Simulation summary

## Ga3AlPN3 [Pm], uniaxial strain ε = -1.6% along [100]
SevenNet-0 (machine-learned potential) results
energy relative to the unstrained cell: 1.614 meV/atom
uniaxial stress, positive in tension: -2.363 GPa